First-principles data

With r2SCAN+D3(BJ), we obtain for V2NbC3 (P-3m1) a density of states at the Fermi level of 0.473 states/eV per atom.
With rVV10, we obtain for C2SiV (#115) a density of states at the Fermi level of 0.611 states/eV per atom, a mean Fermi velocity of 2.745 10⁵ m/s and a largest spin moment on one atom of 0.574 μB.
Calculations on the scandium niobium carbide ScNbC2 (#166) (+1% biaxial strain in the (0001) plane, other dimensions held) with PBE yield a density of states at the Fermi level of 0.158 states/eV per atom, a mean Fermi velocity of 5.438 10⁵ m/s, an energy relative to the unstrained cell of 4.044 meV/atom and a mean in-plane stress, positive in tension of 5.369 GPa.
Calculations on the Zr-Sc compound Zr3Sc (#221) (+2.25% shear strain between [110] and [001]) with PBE yield a density of states at the Fermi level of 1.611 states/eV per atom, an energy relative to the unstrained cell of 1.667 meV/atom and a shear stress of 1.048 GPa.
Calculations on the Ta-Mo-Hg compound Ta2MoHg (#225) with PBEsol (remark: doubtful) yield a density of states at the Fermi level of 0.253 states/eV per atom.
Calculations on the barium copper sulfide Ba2CuS3 (#174) (on the lattice of Ba2CuSe3) with PBE+D3(BJ) yield a density of states at the Fermi level of 0.508 states/eV per atom, a spin polarisation near the Fermi level of -99.99 % and a largest spin moment on one atom of 0.326 μB.
With PBEsol, we obtain for CSi3 (#115) (+2.25% shear strain between [100] and [001]) a density of states at the Fermi level of 0.125 states/eV per atom.
Calculations on layered LiO2Ti (#166) (+1.6% uniaxial strain along [1-100]) with PBE yield a density of states at the Fermi level of 0.404 states/eV per atom, a mean Fermi velocity of 4.231 10⁵ m/s and a uniaxial stress, positive in tension of 3.996 GPa.
With revPBE, we obtain for ordered Si0.5Ge0.5 (#225) (on the lattice of SiSn) a density of states at the Fermi level of 0.589 states/eV per atom.
With r2SCAN, we obtain for the strontium hafnium bismuth antimonide SrHfBi2Sb4 (#123) (+3% biaxial strain in the (001) plane) (remark: doubtful) a density of states at the Fermi level of 0.535 states/eV per atom.
Calculations on TiNbGe2 (Amm2) (-0.75% biaxial strain in the (100) plane) with LDA yield a density of states at the Fermi level of 0.440 states/eV per atom and a mean Fermi velocity of 5.797 10⁵ m/s.
Calculations on the tantalum niobium silicide Ta2NbSi6 (#21) (-0.5% biaxial strain in the (001) plane) with LDA yield a density of states at the Fermi level of 0.365 states/eV per atom.